Simulation summary

## gaseous HfH2F, name: fluorodihydridohafnium
binary-encounter-Bethe (BEB) theory on Hartree-Fock orbitals with an ωB97M-V threshold results
remark: not checked against measurements; Hartree-Fock's electronic state may differ from DFT's; a structure keeps a stray imaginary mode
Maxwellian-averaged ionization rate coefficient at an electron temperature of 2 eV: 3.6e-16 m³/s
Maxwellian-averaged ionization rate coefficient at an electron temperature of 3 eV: 2.3e-15 m³/s
Maxwellian-averaged ionization rate coefficient at an electron temperature of 5 eV: 1.2e-14 m³/s
Maxwellian-averaged ionization rate coefficient at an electron temperature of 10 eV: 5.2e-14 m³/s

## gas-phase reaction SiMe2(OH)2 → SiMe2(OH) + OH
ωB97M(2)//PBE0-D3(BJ) results
remark: not checked against measurements
DH_298 (bond dissociation enthalpy): 564.4 kJ/mol

## one CH4 molecule on free-standing monolayer h-BN with a ten-atom hole (two fused rings) whose 8 rim atoms each carry one H, the relaxed defect's two sides differ, and one is called the upper, in its physisorption well on the upper side
r2SCAN+rVV10 results
maximum displacement magnitude u<sub>max</sub> among sheet atoms: 0.66 Å
net spin moment: 0.00 Bohr magnetons

## surface-hydroxylated m-ZrO<sub>2</sub>(-111) (4.5 OH_br/nm²), O atom (bonded to C, and to Zr of the surface) of intact adsorbed acetic acid, coverage 0.75 per nm²
PBEsol ΔSCF on r2SCAN+rVV10 geometries results
remark: not checked against measurements; at best metastable, as a reacted form is lower; a bond of the surface opens
O 1s binding energy shift relative to O bonded to C in gas-phase AcOH: -1.38 eV